First-principles data

* SnO2(101) (rutile) with an amorphous SiO2 overlayer, mean line of the regular Si atoms inside the amorphous SiO2 in a stack: PBEsol on HSE06 geometries (remark: one small model of the interface; the frozen core made Si's shifts 12% too large in test molecules) standard deviation of the site-resolved initial-state Si 2p XPS shifts 0.18 eV